With r²SCAN, we obtain for a near-interface V_Si at SiO2/4H-SiC(1-100) (4-fold C-coordinated site in 4H-SiC, 5.6 Å away from interface 2) (remark: one site in one model; a metastable level in HSE06; the defect moves or rebonds away from this site; the same calculation in HSE06 missed its lab check) a transition level above valence band of 4H-SiC (+1/0) of 1.67 eV and a transition level above valence band of 4H-SiC (0/-1) of 1.18 eV.